Computed values

[r2SCAN] Ba4SrGaAl5 [P-6m2], neutral Al-on-Ba antisite (14-fold site), 44-atom cell: density of states within about 0.4 eV of the Fermi energy = 0.585 states/eV per atom
[r²SCAN+D3(BJ)+SOC] VMo3Ga2C2 [P3m1, No. 156]: density of states within about 0.4 eV of the Fermi energy = 0.567 states/eV per atom
[optPBE-vdW] Nb2TiC3 [C2/m, No. 12], point defect N_C (site 1 of 2), 1 in 18: density of states within about 0.4 eV of the Fermi energy = 0.339 states/eV per atom
[BEEF-vdW] Cu3HgCo4S8 [R-3m, No. 166]: density of states within about 0.4 eV of the Fermi energy = 0.345 states/eV per atom
[optB86b-vdW] SrAg6As2 [P4/mmm, No. 123]: density of states within about 0.4 eV of the Fermi energy = 0.320 states/eV per atom
[r2SCAN] HfZrNbN3 [P-6m2, No. 187], point defect Sn_Hf, 1 in 8: density of states within about 0.4 eV of the Fermi energy = 0.267 states/eV per atom
[HSE06] LiRaAgAs2 [I-4m2, No. 119]: density of states within about 0.4 eV of the Fermi energy = 0.086 states/eV per atom
[r²SCAN+D3(BJ)] 3R-tantalum diselenide, point defect Bi_Ta, 25% Bi: density of states within about 0.4 eV of the Fermi energy = 0.303 states/eV per atom